Calculated properties

| Crystal | Symmetry | Theory | Remark | Result |
|---|---|---|---|---|
| tetragonal Zr2Si(211)/cubic CaO(100) stack, fit 2 | - | r²SCAN+rVV10 with HSE06 band edges | this method failed a lab check: a barrier's change between two metals on one substrate | n-type Schottky barrier 1.55 eV; p-type Schottky barrier 3.76 eV |
| orthorhombic ScRh4Si2 (102) | Pnma | r2SCAN | - | electron work function 3.94 eV |
| cubic Ge(110) with a hexagonal BN(0001) overlayer, fit 3 | - | r²SCAN+rVV10 | - | work of separation 0.259 J m⁻²; shortest nearest-neighbour distance across the interface 3.39 angstrom; interface dipole potential step ΔV -0.311 eV |
| hexagonal GaN(10-10) with a SiC(111)B (F-43m) overlayer | - | r²SCAN+rVV10 | - | work of separation 3.13 J m⁻²; shortest nearest-neighbour distance across the interface 1.61 angstrom |